When the (102) surface plane of MgTiGa₂ in P4/mmm is calculated with r2SCAN, the WF is 4.1 eV. When Nb3Ga2 in P4/mbm is calculated with r2SCAN, the formation energy is -0.4 eV per atom.